Simulation summary

When ordered ZnS0.25Se0.75 in Pmmm is calculated with HSE06 hybrid DFT (remark: without LO-TO splitting), the top optical phonon is 221 cm-1.
We ran DFT (PBEsol) on Cs2TlVSe4 in I-42m (-1.5% uniaxial strain along [110]) (remark: without LO-TO splitting) and found that its top optical phonon is 381 cm-1.
We ran DFT (PBEsol) on B27 titanium monosilicide (-0.8% biaxial strain in the (100) plane) (remark: without LO-TO splitting) and found that its top optical phonon is 473 cm-1.
We ran PET-MAD-S 1.6 (machine-learned potential) on Y2N in R-3m (remark: without LO-TO splitting) and found that its top optical phonon is 342 cm-1.
We ran PET-OMAD-S (machine-learned potential) on RhTi2 in I4/mmm (-3.6% biaxial strain in the (001) plane) (remark: without LO-TO splitting) and found that its top optical phonon is 342 cm-1.
When Zn2MgO3 in I4/mmm (-1.6% biaxial strain in the (001) plane) is calculated with DFT (PBEsol) (remark: without LO-TO splitting), the top optical phonon is 503 cm-1.
We ran r2SCAN meta-GGA on Cd2YSbO6 in R3 (on the lattice of YCd2AsO6) (remark: without LO-TO splitting) and found that its top optical phonon is 799 cm-1.
We ran EAM (force field) on AlNi2Pd in P4/mmm (at 2.5 GPa) (remark: without LO-TO splitting) and found that its top optical phonon is 312 cm-1.